DFT results

Mg substituting for Bi in La2BiO2 (I4/mmm) (11.1% Mg) was studied in r2SCAN meta-GGA, where its unit-cell edge length a equals 4.095 angstrom, its c-axis length equals 14.08 angstrom, its mean distance between the dopant and its 20 nearest neighbours equals 3.908 angstrom and its ΔV<sub>atom</sub>/V<sub>atom</sub> equals -0.271 %.